Simulation summary

rVV10 gives CuNCO in Cmcm an incompressibility of 22 GPa.
DFT (PBEsol) gives YSc3GaN5 in R3m an incompressibility of 203 GPa.